{"compound": "pristine InP (110) facet", "system": "F atom (bonded to C; one of 6 alike) of intact adsorbed hexafluoroacetylacetone (enol), coverage = 0.68/nm2", "method": "r2SCAN+rVV10", "bond length F-C [Å]": 1.33, "height above the adsorbate-free surface's top heavy atom [Å]": 3.0}
{"compound": "Sb on Si's site near the interface of pseudomorphic Si0.75Ge0.25 on Si(001)", "system": "2.1 Å into the Si0.75Ge0.25 from interface 1, at a site bonded to 4 Si", "method": "hybrid DFT (HSE06)", "remark": "one site in one model; shallow levels aren't counted", "stable charge across the gap of Si0.75Ge0.25 [e]": 1}
{"compound": "B interstitial diffusion within the plane of the Σ3 (112)[1-10] symmetric tilt GB in CsCl-type NiAl", "method": "DFT (r2SCAN)", "remark": "not checked against measurements", "segregation energy from the same defect in bulk NiAl (negative if bound) [eV]": -1.83}
{"compound": "bare Ru(0001) surface", "system": "band of the skeletal bend at C bonded to O and W (mixed with the skeletal bend at W bonded to five C and four Ru; the higher in wavenumber of 2 such; 5 modes per cell) at the reacting site after the step W(CO)6 → W(CO)5* + CO*, lateral cell size 1.0 nm²", "method": "rev-vdW-DF2", "remark": "such values missed their lab check in r2SCAN+rVV10; the product may have lower forms", "harmonic wavenumber (intensity-weighted mean) [cm-1]": 490}
{"compound": "reaction Ni(dmap)* → Ni(CH3N(CH3)CH2C(CH3)O)* + H* on Al-terminated Ni2Al3(10-11)", "system": "dmap: 1-dimethylamino-2-propoxide", "method": "RPBE//rev-vdW-DF2", "remark": "this method puts whole depositions too far uphill", "reaction energy (each species adsorbed separately) [eV]": 0.55}
{"compound": "hafnium mononitride", "space_group": "#225", "system": "La impurity, chemical-potential range limited by precipitation of the pure elements or by vacancies forming spontaneously, without other compounds as competing phases", "method": "optB86b-vdW on r2SCAN geometries", "remark": "the same calculation in r2SCAN missed its lab check", "equilibrium activation energy of diffusion by Hf vacancies, from its most stable site (Hf-rich) [eV]": 6.13, "equilibrium activation energy of diffusion by Hf vacancies, from its most stable site (N-rich) [eV]": 4.47}
{"compound": "platinum dialuminide", "space_group": "#225", "system": "one B atom captured by the Pt monovacancy, B coordinated by 8 Al, vacancy formation energy included, B from B₂H₆ releasing H₂, removed Pt referenced to elemental Pt", "method": "PBEsol on rescaled r2SCAN geometries", "remark": "not checked against measurements", "solution energy (without zero-point energy) [eV]": 2.63, "solution energy (with zero-point energy from r2SCAN) [eV]": 2.27}
{"compound": "C on O's site with added H near the interface of amorphous HfO2 on amorphous InGaZnO4", "system": "6.1 Å into the amorphous InGaZnO4 from interface 1", "method": "DFT (r2SCAN)", "remark": "one site in one model; includes a wider rearrangement of the stack; an unsure charge correction; its depth differs with its charge; not checked against measurements", "binding energy (positive if bound) relative to a free H atom (charge +4 before and after) [eV]": 0.86}
{"compound": "the aqueous cleavage of the In-P bond of In(OH)2(H2O)-PH2 (a cluster model of InP) by water", "system": "3 further explicit waters, in pure water, hydrolysis", "method": "ωB97M-V/SMD//B3LYP-D4", "remark": "this method missed its lab check; the change with temperature is unreliable; the metal has fewer neighbors than in many solids, so may react far more easily than its film; the metal may hold too few waters; ωB97M-V's barriers on metals are below measured ones", "log10 of the Eyring rate per bond in s⁻¹ (80 °C, in pure water)": -1.7, "log10 of the Eyring rate per bond in s⁻¹ (160 °C, in pure water)": -0.8}
{"compound": "otherwise H-terminated Si(110)", "system": "band of the Ge-H stretch of GeH bonded to Ge and two Si (one mode per cell) at the reacting site before the step Br* + H* → HBr(g) (at two bonded surface atoms (Ge-Br and Ge-H)), lateral cell size 1.3 nm²", "method": "rev-vdW-DF2", "mean length of the stretching bonds [Å]": 1.552}
{"compound": "ordered Hf₀.₅Zr₀.₅O₂", "space_group": "#7", "system": "Y_Hf-N_O, polar orthorhombic phase, Hf and Zr in alternate (001) planes, charge +3, spin 1/2, on the O site with 2 Hf and 1 Zr at a mean 2.11 Å, about C1 symmetry, nucleus: O with 1 N at 1.35 Å, 1 Hf at 2.23 Å, 1 Zr at 2.34 Å and 1 Y at 2.45 Å, 1.35 Å from the atom with the most spin", "method": "hybrid DFT (HSE06)", "isotropic ¹⁷O hyperfine coupling a [MHz]": -17.4, "axial ¹⁷O hyperfine coupling b (A∥ = a + 2b) [MHz]": -24.0, "quadrupole coupling eQVzz/h of ¹⁷O [MHz]": -12.3, "field-gradient asymmetry η": 0.19, "net spin on the atom (in its Voronoi cell) [electrons]": 0.128, "net s spin on the atom (in its PAW sphere) [electrons]": 0.003}
{"compound": "ZrO₂:Ba (Pca2₁, 6.25% cation-site substitution, 3.12% of O sites vacant for charge balance)", "system": "film constrained in plane to the (001) net of the polar phase, biaxially strained by 0%, own lowest-energy orientation, alloy modeled by one Zr₃₀Ba₂O₆₂ SQS", "method": "DFT (LDA)", "remark": "not checked against measurements", "shortest edge of the pseudocubic cell [Å]": 5.012, "middle edge of the pseudocubic cell [Å]": 5.087, "longest edge of the pseudocubic cell [Å]": 5.254}
{"compound": "adsorbate-free β-Si₃N₄(0001)", "system": "C atom (in CH3; bonded to 3 H, and to Si of the surface) of reacted SiMe3(NHSiMe3) (split into C5H16NSi2 (on N and Si) and CH3 (on Si)), coverage = 0.67/nm2", "method": "PBEsol ΔSCF on r2SCAN+rVV10 geometries", "remark": "its lab check passed, but had no case like this; the surface is metastable, as it has a lower form; other products may be lower", "core-level C 1s binding energy (from the vacuum level of the adsorbate-free surface, calibrated to one measured line) [eV]": 289.10}
{"compound": "pristine W(110) after an uptake of 3.5 O atoms nm⁻²", "system": "recoil ejection of WO from the surface, kick along the outward normal to the group WO as a whole with ligands that it shared with its neighbours, which has 10 W-W and 2 O-W bonds to the surface and whose W lies 1.15 Å below the highest atom, 0.85 nm² cell at 0 K", "method": "r2SCAN molecular dynamics", "remark": "not checked against measurements", "outward kinetic energy left to the W once it has escaped (estimated after a recoil of 11.77 eV) [eV]": 0.11, "outward kinetic energy left to the W once it has escaped (estimated after a recoil of 12.42 eV) [eV]": 0.33, "outward kinetic energy left to the W once it has escaped (estimated after a recoil of 13.1 eV) [eV]": 0.05, "outward kinetic energy left to the W once it has escaped (estimated after a recoil of 18.59 eV) [eV]": 5.81}
{"compound": "amorphous Ga-Zn oxide (Ga:Zn = 2:1)", "system": "O atom (bonded to 1 Ga and 2 Zn at 1.84 to 1.95 Å), defect-free, quenched sample 4", "method": "LAK on r2SCAN geometries", "remark": "such values missed their lab check; a learned potential made the glass", "quadrupole coupling C_Q of ¹⁷O [MHz]": 5.05}
{"compound": "MgSiO₃ in non-crystalline form", "system": "reaction Si-O + H2 → Si-H + H-O of one molecule with one Si-O bond, at a 1.68 Å scissile bond chosen as representative, where the attacked silicon has 4 O ligands and the leaving oxygen binds 2 Si and 1 Mg at 90° and 154° to the bond", "method": "PBE0-D3(BJ) on r2SCAN+rVV10 geometries", "remark": "a learned potential made the glass", "computed gap of the cell at Γ (before the molecule comes) [eV]": 6.18, "computed gap of the cell at Γ (with the molecule beside it, before it reacts) [eV]": 6.32, "computed gap of the cell at Γ (at the transition state) [eV]": 6.27, "computed gap of the cell at Γ (in the product) [eV]": 6.28}